| Crystal | Space group | System | Theory | Remark | Result |
|---|---|---|---|---|---|
| gaseous MoO(NH2) | - | name: amidooxomolybdenum | ωB97X-D3(BJ) | - | zero-point energy 0.749 eV; lowest harmonic wavenumber 210 cm-1; highest harmonic wavenumber 3661 cm-1 |
| Pca2_1 HfO₂ (011) slab in vacuum (8 cation layers) | - | polar axis along c, 3 H₂O adsorbed on each surface per 37 Å² cell | r2SCAN+rVV10 | not checked against measurements | mean bond length of O bound to 3 cations (at the polarization's negative face) 2.06 Å; mean Bader charge of O bound to 3 cations (at the polarization's negative face) -1.28 e; mean bond length of OH bound to 1 cation (at the polarization's negative face) 2.05 Å; mean Bader charge of OH bound to 1 cation (at the polarization's negative face) -0.66 e; mean bond length of OH bound to 2 cations (at the polarization's negative face) 2.15 Å; mean Bader charge of OH bound to 2 cations (at the polarization's negative face) -0.70 e |
| single N-for-O substitution in a low-density model of amorphous InGaZnO₄ at 4.75 g/cm³ | - | O site originally coordinated by Zn (2.06 Å) and two In (2.07 and 2.09 Å) | HISS | a learned potential made the glass; not checked against measurements, and a related check on crystals missed; a single hole may be bound too weakly; one site in one model | transition level below conduction band (+1/0) 1.60 eV; transition level below conduction band (0/-1) 0.83 eV; transition level above valence band (+1/0) 1.44 eV; transition level above valence band (0/-1) 2.21 eV |
| CF₃ + HCHO dissociation channel of the isolated OCH₂CF₃ molecule | - | parent molecule: 2,2,2-trifluoroethoxyl radical | PBE0-D3(BJ)//ωB97X-D3(BJ) | not checked against measurements | bond dissociation energy at 0 K 0.92 eV |
| densified vitreous SiO₂ | - | one He atom, at the bottleneck of one simulation cell, within a ring of 8 Si and 8 O, centered 1.91 Å from the nearest atom of the unperturbed glass, shortest contact He···O 2.16 Å | PBE0-D3(BJ) on r2SCAN+rVV10 geometries | not checked against measurements; the glass is a bond-switching model | barrier to permeation (highest point of the easiest path through the glass, relative to the free gas) 0.50 eV; barrier to diffusion (highest point of the easiest path through the glass, relative to the lowest site) 0.55 eV |
| the gas-phase dissociation Ta(vinyl)F4 → Ta(vinyl)F3 + F | - | - | B2GP-PLYP-D3(BJ)//ωB97X-D3(BJ) | not checked against measurements | bond dissociation energy at 0 K 6.14 eV |
| gas-phase dissociation Rh(acac)(cod) → Rh(acac) + cod | - | acac: acetylacetonato, cod: 1,5-cyclooctadiene | PBE0-D3(BJ)//ωB97X-D3(BJ) | not checked against measurements; a ground state's spin is unsure | bond dissociation energy at 0 K 3.83 eV |
| Si-terminated fluorite NiSi2(111) under a thin melt-quenched Ta layer | - | coverage 26 atoms/nm², average of 2 configurations, as-cut spacing of 0.78 Å between the top substrate layer and the next (Ni) layer, 151 Å² surface cell | PBEsol + Boltzmann transport | the same calculation in r2SCAN missed its lab check on pure metals; a learned potential made the layer; so thin a layer can crystallize, which makes the result depend on the cell | diffuseness 1 - p of electron scattering (share of drift momentum lost, 0 if specular) 0.776; added resistivity times thickness per surface of a thick film 21.98 μΩ cm nm |
| C | Fd-3m | W on C's site, neutral, 2 unpaired electrons | HSE06 (partly with r2SCAN force constants) + T-matrix and Boltzmann transport | the same calculation in r2SCAN missed its lab check; leaves out scattering by the defect's spin or reorientation; rough, as it's largely extrapolated to long waves; from a small supercell, whose images affect the defect strongly | lattice thermal conductivity at 300 K (1e21 defects/cm³) 83.2 W/(m K) |
| amorphous Ga-Zn-O with Ga:Zn = 1:1 | - | Ga atom (bonded to 4 O; 2.14 Å from the defect) at an O vacancy (charge 0; the missing O was bonded to 2 Ga and 1 Zn; nearest metals Ga at 1.4 Å, Zn at 1.8 Å, Ga at 2.1 Å, Ga at 3.3 Å and Zn at 3.3 Å) | r²SCAN | such values missed their lab check; a learned potential made the glass | quadrupole coupling C_Q of ⁷¹Ga 21.8 MHz; field-gradient asymmetry η 0.51 |
| monoclinic Hf₀.₅Zr₀.₅O₂ (P21/c) containing W substituents at 12.5% of cation sites, with charge neutrality kept by cation vacancies at 6.25% of cation sites | - | relaxed lattice parameters and positions (zero stress), one Zr₁₄Hf₁₂W₄O₆₄ SQS, no configurational averaging | HSE06 | not checked against measurements | shortest edge of the pseudocubic cell 5.130 Å; middle edge of the pseudocubic cell 5.157 Å; longest edge of the pseudocubic cell 5.334 Å |
| gas-phase dissociative electron attachment e⁻ + Se(NMe2)(OH) → Se(OH)⁻ + NMe2 | - | - | PBE0-D3(BJ)//ωB97X-D3(BJ) | not checked against measurements | thermochemical threshold energy at 0 K 0.51 eV |
| thermal atomic layer deposition of iridium on Ir(111) with iridium acetylacetonate (Ir(acac)3) followed by O₂ and then H₂ | - | doses: 10 Pa for 2 s then 100 Pa for 10 s then 100 Pa for 10 s, with 5 s purges, acac: acetylacetonate | a mean-field microkinetic model on rev-vdW-DF2 (worse than guessing on published processes) | this model missed its lab check; the model has no sink for the precursor's carbon, so any that stays limits growth; the precursor may go on decomposing, so the real window may end far lower; the film may be impure | lowest temperature of the ALD window (scanned from 50 to 400 °C) 150 °C |
| amorphous 4:2:3 indium-gallium-zinc oxide | - | Ga atom (neighbours O at 1.81, 1.84, 1.86 and 1.86 Å; nearest metal In at 3.04 Å), defect-free, melt-quenched sample 2 | r²SCAN | not checked against measurements; a learned potential made the glass | initial-state Ga 1s binding-energy shift (relative to its element's mean in the defect-free film) 0.02 eV |
| a-Al₂O₃ slab with 7.2 surface OH per nm² | - | reaction MoOF4 → MoOF3* + F* at a full inhibitor layer of acetylacetone (enol) (bound by Hacac + OH* → C5H7O2* + H2O; 3.6 per nm²), less one molecule per cell,, cell footprint 1.11 nm² | rev-vdW-DF2//r2SCAN+rVV10 | not checked against measurements; in the adsorbed product the ligand only bridges to the surface; one patch of a glass that a learned potential made; the slab has a lower form | reaction energy (from the separated reactants to the adsorbed products) -1.30 eV |
| gas-phase dissociative electron attachment e⁻ + nHexNH2 → CH3CH2CH2CH2CH2CH2 + NH2⁻ | - | parent molecule: hexylamine | r2SCAN-D4//ωB97X-D3(BJ) | not checked against measurements | thermochemical threshold energy at 0 K 2.73 eV |
| B2 InY | Pm3̄m | - | r2SCAN + Boltzmann transport with electron-phonon scattering | this method missed its lab check on Hall coefficients for a constant mean free path | ordinary weak-field Hall coefficient at 295 K (negative if electron-like) -7.94 ×10⁻¹⁰ m³/C; phonon-limited Hall mobility at 295 K 28 cm²/(V s) |
| Σ3 (110) twist grain boundary in bcc V | - | - | r²SCAN | - | shortest V-V distance 2.54 Å |
| Si-site As at the coincidence heterointerface of CoSi₂(111) (Si termination) with Ru(0001) | - | 0.86 nm² of interface per solute atom, supercell with 7:13 surface cells, rotation angle 5.2°, in-plane strains in Ru of 2% and 2% | PBEsol | the same calculation in r2SCAN missed its lab check; an idealized interface, with no sites tried inside the Ru; the conductor would break within itself first | Rice-Wang change in the work of separation per solute atom (negative if embrittling) (solute on the CoSi2 fracture surface) -1.14 eV |
| CN adlayer on the Co(0001) surface | - | 0.85 nm² of surface per periodic cell | r2SCAN+rVV10//rev-vdW-DF2 | not checked against measurements; at best metastable in rev-vdW-DF2; its magnetic state may differ from rev-vdW-DF2's | mean formation energy per adsorbate (10.6 per nm², against CH4(g), NH3(g) and H2(g)) 3.07 eV; mean formation energy per adsorbate (11.8 per nm², against CH4(g), NH3(g) and H2(g)) 3.27 eV |
| rhombohedral (R3m) InGaZnO₄ in which 6.25% of the Zn is replaced by Ge ([Ge] = 7.7×10²⁰ cm⁻³) | - | layered Ga/Zn ordering, periodically repeated neutral impurities, r2SCAN lattice of the pure host crystal, spin-orbit coupling not included | LAK on r2SCAN geometries | not checked against measurements | band velocity relative to the undoped band's (corrected for the array's band folding, at the Fermi surface) 1; spectral weight kept by the unfolded band (at the Fermi surface) 96 %; share of the band on Ge (at the Fermi surface) 1.1 %; share of the band on the replaced atom before doping (at the Fermi surface) 0.5 % |
| gaseous ZrCpMe2⁺ | - | cation of: (cyclopentadienyl)dimethylzirconium | ωB97M-V//ωB97X-D3(BJ) | - | ground-state spin multiplicity 1 |
| porous carbon-doped oxide (SiCOH) with a methyl-to-silicon ratio of 2:3 (Si₂₇C₁₈O₄₅H₅₄ supercell) | - | reaction Si-O + H2 → Si-H + H-O of one molecule with one Si-O bond, at one 1.62 Å bond picked for a low transition state, with the attacked Si bonded to 3 O and 1 C, and the leaving O to 2 Si at an angle of 136° to the bond, before the molecule comes | r2SCAN+rVV10 | the glass is a bond-switching model | Bader charge of the attacked Si 3.15 e; Bader charge of the leaving O -1.64 e |
| SiH₂Cl₂ adsorbed at the bare (100) facet of MgO | - | molecular adsorption, coverage 0.71 nm⁻² | r2SCAN+rVV10 | a bond of the surface opens | net Bader charge on the adsorbate -0.10 e; vacuum level shift on adsorption 0.99 eV |